DFT results

## Pd$_9$Sc$_2$Ca (space group R$\bar{3}$m)
r2SCAN results
Ca 3d PDOS at E$_F$ (states/eV/Ca atom): 0.20
Sc 3d PDOS at E$_F$ (states/eV/Sc atom): 0.54
Pd 4d PDOS at E$_F$ (states/eV/Pd atom): 0.67

## Pt$_2$La$_3$Si$_3$ (space group Cmcm)
r2SCAN results
La 5d PDOS at E$_F$ (states/eV/La atom): 0.38
La 4f PDOS at E$_F$ (states/eV/La atom): 0.058
Pt 5d PDOS at E$_F$ (states/eV/Pt atom): 0.19
Si 3p PDOS at E$_F$ (states/eV/Si atom): 0.34

## CsKPtF6 (space group P-31c)
r2SCAN results
magnitude of the K quadrupole coupling constant: 3.53 MHz
highest K NQR frequency: 1.76 MHz
electric field gradient (EFG) V$_{zz}$ at fluorine nuclei: 21.2 ×10²¹ V/m²
electric field gradient asymmetry η at the fluorine nucleus: 0.03

## Al$_2$Rb$_3$As$_3$ (space group P2$_1$/m)
r²SCAN+rVV10 results
electron occupation of the 4p subshell per rubidium atom: 6.0
mean energy of the filled rubidium 4p states measured from the valence band edge: -11.89 eV
electron occupation of the 3p subshell per aluminum atom: 1.8
electron occupation of the 4s subshell per arsenic atom: 1.6
mean energy of the filled arsenic 4s states measured from the valence band edge: -9.70 eV
electron occupation of the 4p subshell per arsenic atom: 4.3